the gas-phase dissociative ionization e⁻ + RhO(OH)2 → RhO(OH)⁺ + OH + 2 e⁻ / ωB97M-V//ωB97X-D3(BJ) (remark: not checked against measurements) / thermochemical threshold energy at 0 K 12.26 eV
the gas-phase dissociative ionization e⁻ + (SiCl3)2O → SiCl3OSiCl2 + Cl⁺ + 2 e⁻, parent molecule: hexachlorodisiloxane / PBE0-D3(BJ)//ωB97X-D3(BJ) (remark: not checked against measurements) / thermochemical threshold energy at 0 K 17.66 eV
ion-pair production in the gas phase (e + RuI(CO)3 → Ru(CO)3⁺ + I⁻ + e) / ωB97M-V//ωB97X-D3(BJ) (remark: not checked against measurements) / thermochemical threshold energy at 0 K 6.81 eV
gas-phase dissociative ionization e⁻ + SiMeCl3 → SiMeCl2⁺ + Cl + 2 e⁻ / PBE0-D3(BJ)//ωB97X-D3(BJ) (remark: not checked against measurements) / thermochemical threshold energy at 0 K 12.01 eV
gas-phase dissociative ionization e⁻ + IrMeF3 → IrF3⁺ + CH3 + 2 e⁻ / B2GP-PLYP-D3(BJ)//ωB97X-D3(BJ) (remark: not checked against measurements; includes a large, rough spin-orbit shift; a ground state's spin is unsure) / thermochemical threshold energy at 0 K 12.87 eV
gas-phase dissociative electron attachment e⁻ + MnCp(OH) → MnCp⁻ + OH / ωB97M-V//ωB97X-D3(BJ) (remark: not checked against measurements) / thermochemical threshold energy at 0 K 3.49 eV
the gas-phase dissociative ionization e⁻ + YMeCl2 → YCl2⁺ + CH3 + 2 e⁻ / B2GP-PLYP-D3(BJ)//ωB97X-D3(BJ) (remark: not checked against measurements) / thermochemical threshold energy at 0 K 9.41 eV
ion-pair production in the gas phase (e + MoFCl5 → MoCl5⁺ + F⁻ + e) / ωB97M-V//ωB97X-D3(BJ) (remark: not checked against measurements) / thermochemical threshold energy at 0 K 8.64 eV